First-principles data

When Fe2Co2Ni5Au3 (No. 8) is calculated with HSE06 hybrid DFT (remark: doubtful: it includes the strain energy of another functional's geometry), the FeCoNi4–FeCoAu4 mixing energy (Amm2 endmembers as reference) is 37.32 meV/atom.

We ran HSE06 hybrid DFT on Fe2Co2Ni3Au5 (No. 8) (remark: doubtful: it includes the strain energy of another functional's geometry) and found that its FeCoNi4–FeCoAu4 mixing energy (Amm2 endmembers as reference) is 23.51 meV/atom.